[LAK on r2SCAN geometries] GaAs (F-43m) with Te on 3.7% of the As sites (8.1×10²⁰ cm⁻³), periodic array of neutral dopants, at the undoped r2SCAN lattice, no spin-orbit coupling (remark: not checked against measurements): EF relative to the CB edge (undoped host, rigid bands, equal number of added electrons) = 0.620 eV, rigid-band density of states at the Fermi level of the undoped host at the same electron concentration = 5.5e+21 per eV per cm³
[TASK on r2SCAN geometries] InP (F-43m) with Se replacing 3.7% of the P atoms (7.3×10²⁰ cm⁻³), periodic array of neutral dopants, at the undoped r2SCAN+rVV10 lattice, no spin-orbit coupling (remark: not checked against measurements): EF relative to the CB edge (undoped host, rigid bands, equal number of added electrons) = 0.762 eV, rigid-band density of states at the Fermi level of the undoped host at the same electron concentration = 4.3e+21 per eV per cm³
[HSE06 on r2SCAN geometries] 4H-SiC (P63mc) with Sb on 2.08% of the C sites (1.0×10²¹ cm⁻³), periodic array of neutral dopants, site beside 4 Si (hexagonal), at the undoped r2SCAN lattice, site symmetry 3m, no spin-orbit coupling (remark: not checked against measurements; another form is close in energy, and other methods may prefer it): EF relative to the CB edge (undoped host, rigid bands, equal number of added electrons) = 0.329 eV, rigid-band density of states at the Fermi level of the undoped host at the same electron concentration = 6.5e+21 per eV per cm³
[LAK on r2SCAN geometries] hydrogen-doped SnO2 (space group P42/mnm) with 3.12% of the oxygen substituted (1.7×10²¹ dopant atoms/cm³), periodic array of neutral dopants, at the undoped r2SCAN lattice, no spin-orbit coupling (remark: not checked against measurements): EF relative to the CB edge (undoped host, rigid bands, equal number of added electrons) = 1.537 eV, rigid-band density of states at the Fermi level of the undoped host at the same electron concentration = 2.3e+21 per eV per cm³
[LAK on r2SCAN geometries] 3C-SiC (F-43m) with Te on 0.926% of the C sites (4.5×10²⁰ cm⁻³), periodic array of neutral dopants, at the undoped r2SCAN lattice, no spin-orbit coupling (remark: not checked against measurements): Fermi level referenced to the CBM in the charged, jellium-compensated undoped cell with as many conduction electrons = 0.457 eV
[LAK on r2SCAN geometries] cubic SiC (3C, F-43m) doped with 4.5×10²⁰ cm⁻³ Sb (0.926% of the C sites), periodic array of neutral dopants, at the undoped r2SCAN lattice, no spin-orbit coupling (remark: not checked against measurements): εF − εc = 0.228 eV
[HSE06 on r2SCAN geometries] Ge:As (Fd-3m, [As] = 8.1×10²⁰ cm⁻³, 1.85% of Ge sites), periodic array of neutral dopants, at the undoped r2SCAN lattice, no spin-orbit coupling, conduction band edge taken at L (remark: not checked against measurements; the sampled k-points may miss some valleys): Fermi level referenced to the CBM in the charged, jellium-compensated undoped cell with as many conduction electrons = 0.435 eV
[TASK on r2SCAN geometries] InGaZnO4:Hf (R3m) at a doping concentration of 7.7×10²⁰ cm⁻³ (6.25% of Zn replaced), crystal with Ga and Zn in separate layers, periodic array of neutral dopants, at the undoped r2SCAN lattice, no spin-orbit coupling (remark: not checked against measurements): EF relative to the CB edge (undoped host, rigid bands, equal number of added electrons) = 1.326 eV, rigid-band density of states at the Fermi level of the undoped host at the same electron concentration = 2.2e+21 per eV per cm³